First-principles data

Si at the Cu/rock-salt TaN coincidence interface (Cu(111) ∥ TaN(111), Ta-terminated), solute coverage 1 atom per 0.72 nm², 13:9 coincidence cell, 13.9° rotation, TaN strained -2.3% and -2.3% by r2SCAN (remark: this method missed its lab check; an idealized interface, with no sites tried inside the TaN; the partner has distorted; the conductor would break within itself first) => Rice-Wang strengthening energy per solute atom (positive = strengthening, negative = embrittling), solute remaining on the TaN surface 0.05 eV, change in interfacial work of separation ΔW$_{sep}$ per area, solute on the TaN side after fracture 0.01 J m⁻²